Calculated properties

r2SCAN with HSE06's shift gives glassy Ge₃₆Te₃₁Se₁₇Sb₁₆ (remark: a learned potential made the glass) a n(1550 nm) of 4.621.

r2SCAN with HSE06's shift gives amorphous Sn69In22Si9 oxide (remark: a learned potential made the glass) a n(633 nm) of 2.045.

r2SCAN+rVV10 predicts that glassy TiO₂-Nb₂O₅-Y₂O₃ (molar ratio 73.4:22.8:3.8) (remark: a learned potential made the glass) has a ρ of 4.391 g/cm3, a Young's modulus of 108 GPa, an average cation coordination number of 5.85, a mean bond length of 1.988 Å and a formation energy E_f of -3.14 eV/atom.

r2SCAN meta-GGA predicts that glassy Ta₂O₅-HfO₂-ZrO₂-SiO₂ (molar ratio 41.8:25.5:25.5:7.1) (remark: a learned potential made the glass) has a zero-frequency dielectric constant of 17.7.

r2SCAN with HSE06's shift predicts that glassy ZnO-Ga₂O₃-HfO₂-SnO₂ (molar ratio 41.1:14.3:28.6:16) (remark: a learned potential made the glass) has a n(633 nm) of 2.002.

r2SCAN with HSE06's shift predicts that glassy SnO₂-ZnO-HfO₂ (molar ratio 54:35:11) (remark: a learned potential made the glass) has a n(633 nm) of 2.054.

r2SCAN meta-GGA gives glassy SiO₂-Al₂O₃-ZrO₂ (molar ratio 58.5:17:24.6) (remark: a learned potential made the glass) a zero-frequency dielectric constant of 7.88.

r2SCAN meta-GGA gives glassy SiO₂-Al₂O₃-Y₂O₃-Ta₂O₅ (molar ratio 51.9:22.2:13.3:12.6) (remark: a learned potential made the glass) an energy of formation of -3.134 eV/atom.

r2SCAN+rVV10 predicts that glassy Si₀.₃₁C₀.₅₁H₀.₁₈ (mass density 2.512 g cm⁻³) (remark: a learned potential made the glass) has a Young's modulus of 231 GPa, a mean bond length of 1.840 Å, a formation energy E_f of 0.209 eV/atom and a pressure of -1.3 GPa.

r2SCAN+rVV10 gives glassy ZrO₂-BaO-GeO₂ (molar ratio 59:28:13) (remark: a learned potential made the glass) a ρ of 5.219 g/cm3, a Young's modulus of 81.9 GPa, an average cation coordination number of 6.28, a mean bond length of 2.319 Å and a formation energy E_f of -3.32 eV/atom.

r2SCAN+rVV10 gives glassy La₂O₃-ZrO₂ (molar ratio 46:54) (remark: a learned potential made the glass) a ρ of 5.956 g/cm3, a Young's modulus of 94.5 GPa, an average cation coordination number of 6.52, a mean bond length of 2.352 Å and a formation energy E_f of -3.71 eV/atom.

r2SCAN meta-GGA gives glassy SiO₂-MgO-BaO (molar ratio 55:40:5) (remark: a learned potential made the glass) a zero-frequency dielectric constant of 6.85.

HSE06 hybrid DFT gives amorphous Al52Si40Sr8 oxynitride with 11% N (remark: a learned potential made the glass) a calculated bandgap energy with band tails included of 4.69 eV.

r2SCAN with HSE06's shift predicts that glassy Ta₂O₅-SiO₂-HfO₂ (molar ratio 34.2:45.6:20.1) (remark: a learned potential made the glass) has a calculated Tauc gap of 4.92 eV and a n(633 nm) of 1.887.

r2SCAN meta-GGA predicts that amorphous Si78Y22 oxynitride with 7% N (remark: a learned potential made the glass) has an energy of formation of -2.923 eV/atom.

r2SCAN+rVV10 predicts that glassy Te₆₃Ge₃₇ (remark: a learned potential made the glass) has a ρ of 5.430 g/cm3, a Young's modulus of 23.4 GPa, an average CN of 2.81, a mean bond length of 2.702 Å and a formation energy E_f of 0.0585 eV/atom.

r2SCAN meta-GGA predicts that glassy Al₂O₃-SiO₂-K₂O-B₂O₃ (molar ratio 22:42.5:19.7:15.7) (remark: a learned potential made the glass) has a zero-frequency dielectric constant of 5.77.

HSE06 hybrid DFT gives amorphous Ge30Si10S37.2Se22.8 (remark: a learned potential made the glass) a calculated band gap (tail states excluded) of 2.54 eV.

r2SCAN+rVV10 predicts that amorphous Si15Sn11Te74 (remark: a learned potential made the glass) has a ρ of 5.220 g/cm3, a Young's modulus of 19.6 GPa, an average CN of 2.64, a mean bond length of 2.739 Å and a formation energy E_f of 0.00183 eV/atom.

r2SCAN with HSE06's shift predicts that glassy SnO₂-GeO₂-ZnO (molar ratio 80:14:6) (remark: a learned potential made the glass) has a n(633 nm) of 2.027.

r2SCAN with HSE06's shift predicts that glassy In₂O₃-SnO₂-ZnO-WO₃ (molar ratio 25.8:28.9:27.7:17.6) (remark: a learned potential made the glass) has a calculated Tauc gap of 3.01 eV and a n(633 nm) of 2.089.

r2SCAN meta-GGA gives glassy Hf₀.₅₆La₀.₄₄O₁.₁₇N₀.₄₁ (remark: a learned potential made the glass) a zero-frequency dielectric constant of 22.9.

r2SCAN with HSE06's shift gives amorphous Zr57Si43 oxynitride with 32% N (remark: a learned potential made the glass) a calculated Tauc gap of 3.78 eV and a n(633 nm) of 2.150.

r2SCAN+rVV10 predicts that glassy Bi₂O₃-WO₃-TiO₂ (molar ratio 36.1:51.7:12.2) (remark: a learned potential made the glass) has a ρ of 7.226 g/cm3, a Young's modulus of 41.6 GPa, an average cation coordination number of 5.43, a mean bond length of 2.123 Å and a formation energy E_f of -1.98 eV/atom.

r2SCAN with HSE06's shift gives amorphous Al59Si16Ba14Sc11 oxide (remark: a learned potential made the glass) a calculated Tauc gap of 5.95 eV and a n(633 nm) of 1.694.

r2SCAN+rVV10 predicts that glassy ZnO-In₂O₃-Ga₂O₃ (26.9 mol% In₂O₃ and 11 mol% Ga₂O₃, balance ZnO) (remark: a learned potential made the glass) has a ρ of 6.093 g/cm3, a Young's modulus of 101 GPa, an average cation coordination number of 4.80, a mean bond length of 2.052 Å and a formation energy E_f of -1.71 eV/atom.

r2SCAN meta-GGA predicts that glassy SiO₂-B₂O₃-Y₂O₃ (molar ratio 75:14.4:10.6) (remark: a learned potential made the glass) has a zero-frequency dielectric constant of 5.60.

r2SCAN meta-GGA predicts that glassy Y₀.₅₅Si₀.₃₈Al₀.₀₇O₀.₇₉N₀.₆ (remark: a learned potential made the glass) has a zero-frequency dielectric constant of 15.4.

r2SCAN with HSE06's shift predicts that glassy Si₀.₄Al₀.₃₁Hf₀.₂₉O₀.₉₄N₀.₆ (remark: a learned potential made the glass) has a calculated Tauc gap of 4.30 eV and a n(633 nm) of 1.975.

r2SCAN+rVV10 gives glassy Se₅₅Ag₂₄Si₂₁ (remark: a learned potential made the glass) a ρ of 5.054 g/cm3, a Young's modulus of 28.8 GPa, an average CN of 3.64, a mean bond length of 2.530 Å and a formation energy E_f of -0.267 eV/atom.

r2SCAN with HSE06's shift gives amorphous Sn54In17Zn17Ga12 oxide (remark: a learned potential made the glass) a n(633 nm) of 2.081.

r2SCAN meta-GGA gives amorphous Ti34Nb29Ba21Zr16 oxide (remark: a learned potential made the glass) a zero-frequency dielectric constant of 21.6.